{"formula": "Al4P2S3", "sg": "P-6m2", "case": "(11-20) facet, 15.1 Å thick film", "xc": "vdW-DF-cx", "remark": "doubtful: it includes the strain energy of another functional's geometry", "surface energy [J m-2]": 0.8}
{"formula": "HgP4", "sg": "P21/c", "case": "(010) surface, 13.0 Å film", "xc": "r²SCAN+rVV10", "surface energy [J m-2]": 0.9}
{"formula": "rock salt PbS", "case": "(110) facet, 4.2 Å thick film", "xc": "PBE", "remark": "doubtful: it includes the strain energy of another functional's geometry", "surface energy [J m-2]": 0.2}
{"formula": "ZnSn2O5", "sg": "Cmcm", "case": "(001) facet, 10.3 Å thick film", "xc": "MACE-MPA-0+D3(BJ) (machine-learned potential)", "surface energy [J m-2]": 1.7}